We ran DFT-LDA on wurtzite GaN with Be on 25% of the cation sites and Ge on 25% of the cation sites (stress-free, one quasi-random Ga24Be12Ge12N48 cell, single domain) (remark: not checked against measurements) and found that its piezoelectric modulus e$_{33}$ is 0.62 C/m², its piezoelectric modulus e$_{31}$ is -0.33 C/m², its piezoelectric modulus e$_{15}$ is -0.22 C/m² and its substrate-clamped piezoelectric coefficient (e$_{31}$,f) is -0.47 C/m². When an N atom (bonded to 2 C and As, and to Cu of the surface) of intact adsorbed As(NMe2)3 on bare (111)-oriented copper surface (surface coverage 1.14 nm⁻²) is calculated with RPBE ΔSCF on r²SCAN+rVV10 geometries (remark: not checked against measurements), the core-level N 1s binding-energy shift (relative to N bonded to 2 C and As in gaseous As(NMe2)3, after adding the adsorbate-free surface's work function) is 0.03 eV. When solid Al2(C11H21N3Si2)2(Me)2 (C11H21N3Si2 has SMILES C[Si](C)(C)N=c1cccc([N-][Si](C)(C)C)[n-]1) (crystal of discrete molecules packed in P21/c, 4 f.u. in the primitive cell) is calculated with rev-vdW-DF2, the ρ$_{calc}$ is 1.136 g/cm^3 and the unit cell dimension along the unique axis is 12.535 Å. When Au in an interstitial position in cubic boron arsenide [F$\bar{4}$3m] is calculated with r2SCAN meta-GGA (remark: the spin is unsure; a lower state may be missing), the number of singly occupied orbitals in the +1 charge state is 0.0, the number of singly occupied orbitals in the 0 charge state is 1, the number of singly occupied orbitals in the -1 charge state is 0.0 and the Au site-projected magnetic moment inside the PAW augmentation sphere, defect charge 0 is 0.06 μ_B. When the etch step (*NH)2(*O)Si(OH) + HF(g) + NH3(g) → (*NH)(*O)SiF(OH) + *NH2 + NH3(g) (HF breaking the Si-N back bond, with NH3 as the proton's relay) on Si$_2$N$_2$O (amorphous, surface groups per nm²: 1.7 NH$_2$, 3.4 OH, 3.4 NH) (Si site with initial bond lengths Si-O 1.62, 1.66 Å and Si-N 1.70, 1.73 Å, breaking the 1.73 Å bond, 1.18 nm² cell) is calculated with r²SCAN+rVV10 (remark: this method missed its lab check on barriers; a higher saddle may lie on the way; its edge-sharing tetrahedra may be unusually reactive; one patch of a glass that a learned potential made; one site of one small amorphous model; the surface is metastable, as it has a lower form), the transition-state energy relative to the separated reactants is -0.68 eV and the activation energy of the reverse reaction starting from the adsorbed products is 0.81 eV. When the reactant complex of the gas-phase abstraction Rh(EtCp)(chd) + Br → Rh(cyclo[C(CH2CH2)CHCHCHCH])(chd) + HBr (doublet; chd: 1,3-cyclohexadiene) is calculated with ωB97X-D3(BJ), the r(C–H) of the scissile bond is 1.10 Å, the Mayer bond index of the C-H bond that the reaction cleaves is 0.96, the Br–H distance (bond formed in the reaction) is 3.16 Å and the Mayer bond index of the Br-H bond that the reaction creates is 0.00. We ran r²SCAN+rVV10 on a short-circuited TiN(111)/Hf$_{0.5}$Zr$_{0.5}$O$_2$(001)/TiN(111) capacitor with a polar Pca2_1 film and Ti-terminated electrodes (8 cation planes thick, ordered alloy, rock-salt TiN strained to fit the film, abrupt single-domain model, polarization counted from cubic fluorite, with Y in place of all the outermost cations and 1/2 O removed for each outermost cation at its top interface, polarized away from the top interface, at the interface that the polarization points toward) (remark: not checked against measurements; the film became distorted at an interface; the film reconstructed here) and found that its density of atomic contacts across the interface between film-side Zr and electrode-side Ti is 13.9 per nm², its minimum d(Zr–Ti) across the interface (film Zr, electrode Ti) is 2.90 Å and its average Zr(film)–Ti(electrode) contact distance is 3.38 Å. When the band of the Si-N stretch of NH2 bonded to Si (3 modes per cell) at the reacting site before the step N-H* + Si(nPr)Cl3 → N-Si(nPr)Cl2* + HCl on β-Si$_3$N$_4$(0001) with 6.0 NH$_2$/nm² and 6.0 NH/nm² (computational cell 1.5 nm² in area) is calculated with r²SCAN+rVV10 (remark: not checked against measurements), the IR intensity per cell with the field normal to the surface is 65 km/mol. When the AbA/CaC/BcB/CaC/AbA stacking of 5-layer MoSe$_2$ (bottom-up stacking notation, uppercase anions) is calculated with rev-vdW-DF2 (remark: not checked against measurements), the average electrostatic potential at the atoms of layer 2 relative to those of layer 1 (layers numbered from the bottom) is 63.4 mV, the average electrostatic potential at the atoms of layer 3 relative to those of layer 2 (layers numbered from the bottom) is 52.7 mV, the average electrostatic potential at the atoms of layer 4 relative to those of layer 3 (layers numbered from the bottom) is -52.7 mV and the average electrostatic potential at the atoms of layer 5 relative to those of layer 4 (layers numbered from the bottom) is -63.4 mV. When an O atom (bonded to 3 In at 2.07 to 2.15 Å; 2.4 Å from the defect's centre; 2.6 Å into the amorphous InGaZn4O7 from the interface) at an O vacancy (charge 0; 1.4 Å into the amorphous InGaZn4O7 from the interface) in a stack of amorphous Al$_2$O$_3$ film on amorphous InGaZn$_4$O$_7$ is calculated with r²SCAN ΔSCF on HSE06 geometries (remark: atoms' shifts narrowly missed their lab check; one small model of the interface), the change in the same atom's O 1s binding energy on introducing the defect is 0.12 eV. We ran DD-r²SCAN on C on B's site next to C on B's site in BN [F-43m] (in its lowest form at each charge) (remark: not checked against measurements) and found that its lowest principal value of the defect elastic dipole, q = +1, Fermi energy at the valence-band maximum (expansion positive) is -8.2 eV, its median eigenvalue of P$_{ij}$ for q = +1 and E$_F$ = E$_v$ (positive = lattice expansion) is -7.9 eV and its highest principal component of the elastic dipole tensor, P$_{max}$ (charge state +1, Fermi level at the valence band maximum, positive for expansion of the host) is 15.1 eV. When As on O's site in monoclinic HfO2 [P21/c] (on the 4e site with 3 Hf + 1 O neighbours at a mean 2.19 Å) is calculated with r²SCAN with HSE06 band edges (remark: a charge may not be stable; a further charge may be stable; this method missed its lab check), the lowest stable charge state is -3 e. When interstitial O near the interface of SiO2 on 4H-SiC(1-100) (0.0 Å into the 4H-SiC from interface 2, bonded to 1 C + 1 Si at charge +1, bonded to 2 Si at charge -2, Fermi level at the VBM of 4H-SiC, against O2 molecules) is calculated with HISS (remark: one site in one model; the defect moves or rebonds away from this site; not checked against measurements), the ΔH$_f$ (q = -2) is 5.40 eV. We ran rev-vdW-DF2 on an ordered monolayer of the amine C18H39N (R-NH2 → RNH2*, R = octadecyl) on bare tetragonal SrTiO3(001), TiO2-ended (4.95 molecules per nm², 3 per cell) (remark: this kind of calculation missed its lab check) and found that its molecular layer thickness, taken as the vertical distance from the uncoated surface's top atom to the layer's top atom, H not counted is 21.6 Å. We ran DFT (PBEsol) on polar orthorhombic (Pca21) Hf$_{0.25}$Zr$_{0.75}$O$_2$ with Mg on 3.12% of the cation sites and compensating vacancies on 1.56% of the O sites (fully relaxed, one Zr$_{24}$Hf$_7$MgO$_{63}$ special quasirandom structure (SQS), single-domain, x_1 along the long axis and x_3 along P, with P referenced to fluorite) (remark: not checked against measurements) and found that its piezoelectric strain constant d$_{33}$ is -2.0 pm/V, its piezoelectric strain constant d$_{31}$ is -2.1 pm/V, its piezoelectric strain constant d$_{32}$ is -3.0 pm/V, its piezoelectric strain constant d$_{15}$ is -3.0 pm/V, its piezoelectric strain constant d$_{24}$ is 9.4 pm/V and its d33,f (clamped film, along c) is -3.64 pm/V. When the elementary step CH$_3$CHCH$_3$* → CH$_3$CHCH$_2$* + H* at the Si/Ti-terminated (0001) surface of Ti$_5$Si$_3$ is calculated with rev-vdW-DF2 (remark: the program warned about an electronic state; the barrier may be too low, as DFT didn't follow the whole path), the C-H separation at the saddle point for the dissociating bond is 1.73 Å, the magnitude of the imaginary vibrational wavenumber at the saddle point, slab kept rigid is 376 cm⁻¹, the net adsorbate charge at the transition state from Bader analysis is -1.20 e and the ZPE correction to E$_a$,fwd is -0.16 eV. When interstitial O near SiO$_2$ on polar Al$_{0.25}$Ga$_{0.75}$N faces (0.5 Å into the amorphous SiO2 from interface 2, the N face, (000-1), of Al0.25Ga0.75N against SiO2, bonded to 1 Ga + 1 Si at charge +2, bonded to 1 Ga + 1 Si at charge -2) is calculated with HISS (remark: one site in one model; a metastable level in HSE06; includes a wider rearrangement of the stack; an unsure charge correction; its depth differs with its charge; the same calculation in HSE06 missed its lab check), the E$_t$ − E$_v$ (-1/-2), Al$_{0.25}$Ga$_{0.75}$N is 1.43 eV. We ran r²SCAN on HSE06 geometries on a complex of a Ca dopant on an Al site and a Ti dopant on an Al site in wurtzite aluminum nitride [P6$_3$mc] (charge -1, spin 1/2, about Cs symmetry, nucleus: Al with 4 N at 1.86 to 1.90 Å, 3.15 Å from the atom with the most spin, mean of 2 alike) (remark: the isotropic part lacks core polarization) and found that its isotropic component of the aluminum-27 hyperfine interaction is 16.2 MHz and its axial part b of the aluminum-27 hyperfine interaction (A∥ = A$_{iso}$ + 2b) is 1.08 MHz. When a complex of a Zn dopant on a Ga site and an As vacancy defect in zinc-blende gallium arsenide [F$\bar{4}$3m] (charge 0, atom: Zn with 3 As at 2.38 Å, part of the defect) is calculated with r²SCAN ΔSCF (remark: such values missed their lab check, which had only other elements; one k-point can split like atoms by about 0.3 eV), the Zn 2p BE shift referenced to the zinc-on-gallium defect with charge -1 is 0.78 eV, the initial-state contribution to the Zn 2p core-level shift relative to substitutional Zn on the Ga site in charge state -1 is 0.64 eV and the final-state contribution to the Zn 2p core-level shift relative to Zn on the Ga site in charge state -1 is 0.14 eV. We ran HSE06 hybrid DFT on interstitial F in an amorphous HfO$_2$/amorphous SiO$_2$ stack between TiN(001) electrodes with 1.7 extra O per nm² (2.6 Å inside the electrode from interface 1 (with the amorphous HfO2), 8.6×10¹³ per cm²) (remark: one site in one model) and found that its atoms-in-molecules (AIM) net charge on the fluorine atom is -0.85 e. We ran r2SCAN meta-GGA on hcp-Ru STGB (11$\bar{2}$1)[1$\bar{1}$00] with Hf solute (one solute per 0.84 nm² of boundary area) (remark: not checked against measurements; the host has moments that may be an artifact) and found that its free-surface segregation energy, ΔE$_{seg}$^FS, relative to substitutional solute in bulk Ru, for the lowest-energy site on either fracture surface (negative = segregation favored) is -1.42 eV. We ran r²SCAN on HSE06 geometries on Al on Ti's site next to interstitial H in rutile TiO2 [P42/mnm] (charge +1, spin 1/2, about C1 symmetry, nucleus: O with 2 Ti at 1.86 to 2.06 Å and 1 Al at 1.90 Å, 2.66 Å from the atom with the most spin) (remark: in a test radical the isotropic part was over 25% off the all-electron value) and found that its isotropic ¹⁷O HFCC is -8.14 MHz and its anisotropic part b of the ¹⁷O hyperfine interaction (A∥ = a$_{iso}$ + 2b) is -6.60 MHz. When a complex of a Zr dopant on a La site and an O vacancy defect in hexagonal lanthanum oxide [P$\bar{3}$m1] (charge -2, spin 3/2, on the O site with 4 La at a mean 2.39 Å, about C3v symmetry, nucleus: Zr with 3 O at 2.06 Å, part of the defect, 3.42 Å from the atom with the most spin) is calculated with HSE06 hybrid DFT (remark: not checked against measurements), the quadrupole interaction constant eQV_zz/h for zirconium-91 is -88.4 MHz and the quadrupole asymmetry parameter is 0.00. When near-interfacial oxygen vacancy in the SiO$_2$/Si(110) system (0.7 Å into the amorphous SiO2 from interface 1, total charge 0, reaction: Si-Si + H2 → Si-H + H-Si) is calculated with r²SCAN + transition-state theory with a kT/h prefactor (remark: one path at one site in one model; may include a change elsewhere in the stack; not checked against measurements), the log10 of the forward rate constant (s⁻¹) from the ZPE-corrected barrier at 125 °C is -6.0, the log10 of the forward rate constant (s⁻¹) from the ZPE-corrected barrier at 400 °C is 1.9, the log10 of the ZPE-corrected reverse rate constant in s⁻¹ at 125 °C is -15.8 and the log10 of the ZPE-corrected reverse rate constant in s⁻¹ at 400 °C is -3.9. When an O vacancy near the interface of amorphous Al2O3 on ZnO(11-20) (2.3 Å into the ZnO from interface 1, total charge 0, reaction: the O vacancy + H2 → 2 H on its cations) is calculated with HISS + transition-state theory with a kT/h prefactor (remark: one path at one site in one model; more than one step, with one saddle converged; not checked against measurements), the log10 of the forward rate constant (s⁻¹) from the ZPE-corrected barrier at 125 °C is 10.8, the log10 of the forward rate constant (s⁻¹) from the ZPE-corrected barrier at 400 °C is 11.9, the log10 of the ZPE-corrected reverse rate constant in s⁻¹ at 125 °C is -7.5 and the log10 of the ZPE-corrected reverse rate constant in s⁻¹ at 400 °C is 1.0. When acetic acid adsorbed on bare α-Al2O3(1-102) (molecular adsorption, coverage 0.82 nm⁻²) is calculated with ωB97M-V//r²SCAN+rVV10 (remark: at best metastable, as a reacted form is lower in r2SCAN+rVV10), the adsorption energy (negative if bound) is -2.04 eV. When Rh(Me-amd)(CO) adsorbed on Si-terminated MnP-type RhSi(011) (axes b < a < c) precovered with 15.2 Si per nm² (1.58 nm² cell, Me-amd: N,N'-dimethylacetamidinate) is calculated with rev-vdW-DF2 (remark: this method missed its lab check on clean surfaces; the surface itself rearranges; an adsorbed state may be short-lived), the E$_{form}$ (ref. Rh(s), CH$_4$(g), NH$_3$(g), H$_2$O(g), H$_2$(g)) is 3.19 eV and the change in adsorption energy relative to the clean surface (positive = weaker binding) is -0.73 eV. We ran HISS on interstitial H in zinc-blende ZnS [F-43m] (net spin 1 μB at charge 0 and 0 μB at charge -1) (remark: one charge is never the lowest (negative U)) and found that its mass-weighted displacement ΔQ between charge states 0 and -1 is 6.04 amu^½ Å and its maximum displacement of any atom between the q = 0 and q = -1 geometries is 0.47 Å. When Au on Si's site in diamond cubic Si [Fd-3m] is calculated with DD-RSH-CAM (remark: unreliable, as a larger cell changes the relaxation energy greatly), the relaxation energy for electron capture in charge state +1 is 0.17 eV. We ran RPBE//rev-vdW-DF2 on the dissociation of adsorbed CH$_3$OH into adsorbed CH$_2$OH and H on C$_6$H$_6$-precovered Mo(110) (1.7 C$_6$H$_6$ per nm²) (slab area 1.75 × 10⁻¹⁴ cm² per cell) and found that its forward barrier E$_a$,fwd, referenced to the adsorbed reactant is 0.88 eV and its reverse activation barrier from the separately adsorbed products is 1.14 eV. When polar orthorhombic (Pca21) ZrO2 with Nd on 6.25% of the cation sites and compensating vacancies on 1.56% of the O sites ((001) film at -2% biaxial strain, one quasi-random Zr30Nd2O63 cell) is calculated with DFT-LDA (remark: not checked against measurements), the average low-frequency dielectric constant at constant strain is 25.0, the through-thickness static dielectric constant at fixed strain is 29.6, the average high-frequency dielectric constant ε$_∞$ is 5.45, the clamped static relative permittivity along a (long axis) is 20.3, the strain-clamped static dielectric constant ε$_{bb}$ is 25.2 and the static dielectric tensor component ε$_{33}$ at fixed strain, with 3 along the polar axis c is 29.6. When niobium nitride [Fm$\bar{3}$m] (under equibiaxial tensile strain in the (100) plane, relaxed along the normal) is calculated with r2SCAN meta-GGA (remark: in r2SCAN the structure is unstable, or nearly so, even before it's strained), the stored elastic energy when biaxially strained by 0.8% is 3.2 meV/atom, the stored elastic energy when biaxially strained by 2% is 19.0 meV/atom, the stored elastic energy when biaxially strained by 4% is 69.2 meV/atom, the stored elastic energy when biaxially strained by 6% is 143.9 meV/atom, the stored elastic energy when biaxially strained by 8% is 235.3 meV/atom and the stored elastic energy when biaxially strained by 10% is 339.0 meV/atom.